Calculated properties

hybrid DFT (HSE06) gives B3 magnesium selenide ((110) plane strained biaxially by +3%) a theoretical energy band gap of 3.25 eV. When unstrained MgSe (zincblende, F-43m) is measured, the band gap is 4.0 eV. DD-RSH-CAM predicts that AuAsO2 (space group P21/m) (-1.6% biaxial strain in the (001) plane) has a theoretical energy band gap of 2.81 eV. hybrid DFT (HSE06) gives damiaoite (PtIn2) (under uniaxial strain of +2.25% in the [110] direction, other dimensions fixed) a theoretical energy band gap of 0.00 eV. DFT (r2SCAN) predicts that the barium gallium silicide BaGaSi (space group #187) (remark: doubtful) has a phonon-limited basal-plane resistivity at 300 K of 94.52 uOhm cm, a c-axis electron-phonon resistivity at 300 K of 418.6 uOhm cm, a λep of 1.385 and an electron MFP at 300 K of 1.815 nm. DFT (PBEsol) gives Si3GeSn2 (space group #156) an elastic Debye temperature θD of 345.8 K. DFT (PBEsol) predicts that strontium carbonate (space group #160) (ε_[0001] = +0.75%, uniaxial) has a theoretical smallest direct gap of 4.567 eV. r2SCAN+SOC predicts that intermetallic Ba2SrNa (space group #99) has a V/N of 57.9 Å3/atom. evGW0@r2SCAN gives MgCO3 (space group P321) a theoretical smallest direct gap of 9.072 eV. hybrid DFT (HSE06) predicts that the silver zinc gallium selenide AgZn2GaSe4 (space group #121) (ε_[110] = -2.4%, uniaxial) has a theoretical smallest direct gap of 1.772 eV, a strain energy of 2.999 meV atom⁻¹ and a uniaxial stress (+ tensile, − compressive) of -1.659 GPa. SG4 predicts that K2CdGeS4 (space group #5) has a hole effective mass (harmonic mean over directions) of 0.988 mₑ. B3LYP gives In3PAsSb (space group #8) a theoretical energy band gap of 0.57 eV. DFT (PBEsol) predicts that Li2AcAlTeSe2S (space group #1) has a total (electronic + ionic) dielectric constant of 14.8. HSE12s predicts that layered LiMoO2 (space group #166) (P = 2 GPa) has a lowest zone-center optical phonon frequency (negative if imaginary) of 271.4 cm⁻¹. DFT (LDA) predicts that LaRh2Si2N (space group I4/mmm) has a V/N of 15.4 Å3/atom. DFT (r2SCAN) predicts that intermetallic Sc2RuAl (space group #225) (in the Sc2RuCo lattice) has an intrinsic resistivity at 300 K of 16.9 uOhm cm. DFT (r2SCAN) predicts that the potassium thorium copper sulfide K2ThCu2S4 (space group #12) has a lowest zone-center optical phonon frequency (negative if imaginary) of 73.22 cm⁻¹. MS-B86bl gives intermetallic Sc3TiRh2 (space group #99) a theoretical energy band gap of 0.00 eV. hybrid DFT (HSE06) predicts that 9R-ZnS (space group R3m) has a lattice constant a of 3.835 Å, a c-axis lattice parameter of 28.23 Å, a mass density of 4.050 g/cm³, a mean nearest-neighbour distance of 2.349 Å and a mean bond length at the S site for 4-fold coordination of 2.350 Å. In experiments on it, a = 3.82, c = 28.08 Å (9R) and the density is 4.13 g/cm³ (matraite (3R), calculated from cell for pure ZnS, X-ray). hybrid DFT (HSE06) predicts that intermetallic Ti10AlGa (space group #12) has a formation enthalpy of -0.16 eV atom⁻¹. HSE06+D3(BJ) predicts that TiRe3S6Te2 (space group P3m1) (remark: doubtful) has a V/N of 18.3 Å3/atom. r2SCAN+rVV10 predicts that K2MnCl5Br (space group #107) has an electron effective mass of 0.67 mₑ. DFT (PBEsol) gives LiCoBr4 (space group I-4) a total magnetic moment per atom of 0.00 Bohr magnetons per atom. SCAN predicts that Cu4SiGeTe6 (space group #8) (remark: doubtful: it includes the strain energy of another functional's geometry) has a formation enthalpy of -0.09 eV atom⁻¹. SCAN gives the magnesium cadmium zinc selenide MgCdZnSe3 (space group #156) a formation enthalpy of -0.95 eV atom⁻¹. CAM-B3LYP predicts that SnBrI3 (space group #4) (P = 4 GPa) has a theoretical energy band gap of 4.40 eV. optPBE-vdW predicts that the rubidium lithium magnesium telluride RbLiMgTe2 (space group #119) has a formation enthalpy of -1.12 eV atom⁻¹. DFT (PBEsol) gives YNi2GeAs (space group I4mm) (on the lattice of YNi2GeP) a lowest zone-center optical phonon frequency (negative if imaginary) of 91.45 cm⁻¹. HSE12s predicts that sodium bismuth tetrafluoride (space group #141) (remark: doubtful) has a hole effective mass (harmonic mean over directions) of 3.295 mₑ. DFT (PBEsol) gives zinc-blende SiGe a theoretical smallest direct gap of 1.643 eV. MACE-MPA-0 (machine-learned potential) gives the magnesium mercury sulfide MgHg3S4 (space group #156) (applied [1-100]–[0001] shear of +6.75%) a strain energy of 4.544 meV atom⁻¹ and a shear component of the stress tensor of 0.845 GPa. PBEsol0 gives Ca4ZnCdAs4 (space group Cm) a theoretical smallest direct gap of 2.205 eV. DFT (PBEsol) gives intermetallic Ti2PtPdGa2 (space group #187) (P = 12 GPa) a V/N of 13.9 Å3/atom.